Task: estimate the ωB97X-D3(BJ) result for the gas-phase protolysis Ru(C2H5)Cp(CO)2 + HBr → RuCpBr(CO)2 + C2H6.
Answer: distance between the newly bonded Ru and Br atoms in the first product 2.50 Å, Mayer bond order of the first product's new ruthenium–bromine bond 0.89, Hirshfeld charge of Ru in the first product 0.31 e, distance between the newly bonded H and C atoms in the second product 1.10 Å and MBO of the newly formed H–C bond in product 2 0.98